First-principles data

[r2SCAN] orthorhombic PdIrRh (Pmmn): D(EF) with spin-orbit interaction = 1.40 per eV per atom
[r2SCAN] orthorhombic CuPt5Y6 (Immm): D(EF) with spin-orbit interaction = 0.59 per eV per atom, cohesive energy per atom with spin-orbit coupling (SOC) = 5.60 eV/atom
[r2SCAN] Nb4Ir5In (P4/mmm): D(EF) with spin-orbit interaction = 0.71 per eV per atom
[r2SCAN+rVV10] monoclinic Zn2Ca3Sb4 (C2/m): D(EF) with spin-orbit interaction = 0.41 per eV per atom
[r2SCAN] tetragonal BiAu2Er5 (I4/mcm): D(EF) with spin-orbit interaction = 0.75 per eV per atom
[r2SCAN] hexagonal SnAuHf4N2 (P-6m2): D(EF) with spin-orbit interaction = 0.32 per eV per atom
[r2SCAN] HfZr3Zn8 (P3m1): D(EF) with spin-orbit interaction = 0.41 per eV per atom, cohesive energy per atom with spin-orbit coupling (SOC) = 3.22 eV/atom
[r2SCAN+rVV10] tetragonal Ti2Gd2O5Te2 (I4/mmm): D(EF) with spin-orbit interaction = 0.17 per eV per atom
[r2SCAN] V6W2Al (C2/m): D(EF) with spin-orbit interaction = 1.02 per eV per atom, cohesive energy per atom with spin-orbit coupling (SOC) = 5.24 eV/atom
[r2SCAN+rVV10] RbGaTe (Cmcm): D(EF) with spin-orbit interaction = 0.05 per eV per atom
[r2SCAN] TaAu5 (C2/m): D(EF) with spin-orbit interaction = 0.42 per eV per atom
[r2SCAN] rhombohedral Pd2Te3 (R-3): D(EF) with spin-orbit interaction = 0.53 per eV per atom